Calculated properties

rhodium zinc boride (Rh4ZnB3) (Pmmm) / r²SCAN / bare conduction-electron plasma energy E_p 4.81 eV / smallest principal value of unscreened ħω_p 3.61 eV / lowest plasmon energy 13.38 eV / percentage of solar radiation absorbed by an opaque slab 45 % / daylight transmission at 10 nm thickness 31 % / spectral width of the indefinite-permittivity range 0.00 eV